Calculated properties

DFT-r2SCAN gives a Ga atom (neighbours O at 1.81, 1.88, 1.88 and 1.89 Å; nearest metal Ga at 2.88 Å; 2.05 Å from the defect) at an O vacancy (charge +1; the missing O was bonded to 2 Ga and 2 Zn; nearest metals Zn at 1.8 Å, Zn at 1.8 Å, Ga at 2.1 Å, Ga at 2.4 Å and Ga at 3.5 Å) in a-GaZnO (Ga:Zn = 2:1) (remark: a learned potential made the glass; this form is never the stable one in HSE06) a s-orbital spin population in the atom's PAW sphere of 0.003 electrons, a p-electron spin moment of the atom within its PAW sphere of 0.001 electrons and a d-orbital spin population in the atom's PAW sphere of 0.005 electrons.

DFT-r2SCAN predicts that an In atom (neighbours O at 2.07, 2.12, 2.15 and 2.20 Å; nearest metal Ga at 2.94 Å; 1.98 Å from the defect) with the most spin in its sphere at an O vacancy with one H 2.8 Å away (charge 0; as H on metal; the missing O was bonded to 1 In, 1 Ga and 2 Zn; the metals nearest to the vacant site are Ga at 2.0 Å, In at 2.0 Å, Zn at 2.2 Å, Zn at 2.5 Å and In at 3.6 Å) in a-InGaZnO (In:Ga:Zn = 3:2:1) (remark: a learned potential made the glass; it may ionize in a larger cell; this form is never the stable one in HSE06) has a s-orbital spin population in the atom's PAW sphere of 0.065 electrons, a p-electron spin moment of the atom within its PAW sphere of 0.042 electrons and a d-orbital spin population in the atom's PAW sphere of 0.008 electrons.